DFT results

Calculations on NaCl-type LiI with optB88-vdW yield a TO(Γ) frequency of 136 cm^-1. Experiment gives it a zone-centre TO phonon of 144 cm⁻¹ (NaCl structure).